Within r2SCAN+rVV10, the (10-12) facet of trigonal SnNi2Se3 (P-3m1) is found to have a surface energy of 0.61 J m⁻². The (30-1) surface of Ta2Nb5W5 (C2/m) was studied in r2SCAN, where its surface energy equals 2.81 J m⁻². The (10-13) facet of hexagonal La4TeS3 (P63/mmc) was studied in r2SCAN, where its surface energy equals 0.90 J m⁻². Within r2SCAN, the (130) facet of orthorhombic RuV20Si4C7 (Cmm2) (remark: perhaps lowered by a distortion) is found to have a surface energy of 2.79 J m⁻². Within r2SCAN+U, the (11-20) facet of trigonal ThCrSbO6 (P-31c) is found to have a surface energy of 1.55 J m⁻². Within r2SCAN, the (101) facet of tetragonal Bi3SmO4Cl4 (P4mm) is found to have a surface energy of 0.61 J m⁻². Within r2SCAN, the (001) facet of tetragonal Al4CoAm2Ge2 (I4/mmm) is found to have a surface energy of 0.60 J m⁻². Within r2SCAN+rVV10, the (40-1) surface of Bi4Te5S (Cm) is found to have a surface energy of 0.33 J m⁻². The (10-14) surface of Ta2V3Mn (R-3m) (no spin) was studied in PBEsol, where its surface energy equals 3.45 J m⁻². The (001) surface of Ti2NbPd (P4/mmm) was studied in r2SCAN, where its surface energy equals 1.90 J m⁻². The (201) facet of ludwigite-type Ni2AlO5B was studied in r2SCAN+U, where its surface energy equals 1.29 J m⁻². Within r2SCAN, the (110) surface of KInTe2 (I4/mcm) (remark: may be polar) is found to have a surface energy of 0.64 J m⁻².